Simulation summary

r2SCAN meta-GGA gives Pt5Cu7 (P2) a formation energy of -0.15 eV/atom.

r²SCAN+rVV10 predicts that Rb3CeP2S8 (P21) has a formation energy of -1.27 eV/atom.

r2SCAN meta-GGA predicts that Ca4RhGe (C2/c, #15) has a formation energy of -0.49 eV/atom.

r²SCAN+rVV10 gives Sr3Pd4Sb4 (Immm, #71) a formation energy of -0.92 eV/atom.

r²SCAN+rVV10 gives Na2LiInI4 (Cmcm, #63) a formation energy of -1.17 eV/atom.

r²SCAN+rVV10 gives RuI2Cl2 (Cmmm, #65) a formation energy of -0.46 eV/atom.

r²SCAN+rVV10 gives C8H5BrCl3N3 (P21/m) a formation energy of 0.01 eV/atom.

r2SCAN meta-GGA gives Zr3SnC (Cmcm, #63) a formation energy of -0.79 eV/atom.

r2SCAN meta-GGA gives L21 DyAg2In a formation energy of -0.42 eV/atom.

r2SCAN meta-GGA gives Li6Au5Zn (C2/m, #12) a formation energy of -0.48 eV/atom.

r2SCAN meta-GGA gives La3Pd4Al4 (I-43m) a formation energy of -0.79 eV/atom.

r²SCAN+rVV10 predicts that C15H9NO3 (P-1, #2) has a formation energy of -0.15 eV/atom.

r2SCAN meta-GGA predicts that KMgGaF6 (Imma, #74) has a formation energy of -3.28 eV/atom.

r2SCAN meta-GGA predicts that BaLaRh2In4 (Amm2, #38) has a formation energy of -0.66 eV/atom.

r2SCAN meta-GGA gives Zr4Co3Ge (Pm, #6) a formation energy of -0.36 eV/atom.

r²SCAN+rVV10 gives C20H16Br2CuN8O8 (P-1, #2) a formation energy of -0.30 eV/atom.

r²SCAN+U gives Ca7NiIr2O12 (R32) a formation energy of -2.47 eV/atom.

r²SCAN+rVV10 predicts that LiHgSBr (Pmma, #51) has a formation energy of -0.95 eV/atom.

r2SCAN meta-GGA gives FeRhPd2 (P4mm) a formation energy of -0.10 eV/atom.

r2SCAN meta-GGA predicts that P4ON6 (Pnnm) has a formation energy of -0.66 eV/atom.

r²SCAN+U gives TbCrO4 (I4122) a formation energy of -2.81 eV/atom.

r²SCAN+U gives K3MgNi2F9 (P-3m1, #164) a formation energy of -2.98 eV/atom.

r2SCAN meta-GGA gives ordered AgGa0.75Al0.25 (C2/m, #12) a formation energy of 0.04 eV/atom.

r2SCAN meta-GGA predicts that LiY4Se5 (I4/m, #87) has a formation energy of -2.01 eV/atom.

r2SCAN meta-GGA gives Ta8Sn (I4/mmm, #139) a formation energy of -0.01 eV/atom.

r2SCAN meta-GGA predicts that Sr3AlN3 (P63/m, #176) has a formation energy of -0.97 eV/atom.

r2SCAN meta-GGA predicts that Na2NiS2 (Cmc21) has a formation energy of -0.97 eV/atom.

r2SCAN meta-GGA predicts that ScHfGe2 (Amm2, #38) has a formation energy of -0.79 eV/atom.

r2SCAN meta-GGA predicts that HfZrSi (Ima2, #46) has a formation energy of -0.80 eV/atom.

r2SCAN meta-GGA predicts that MgZr3Co2 (P4/mmm, #123) has a formation energy of -0.17 eV/atom.

r²SCAN+U gives K2MoF5 (C2/c, #15) a formation energy of -2.97 eV/atom.

r2SCAN meta-GGA predicts that ScNiPdSi3 (I4/mmm, #139) has a formation energy of -0.70 eV/atom.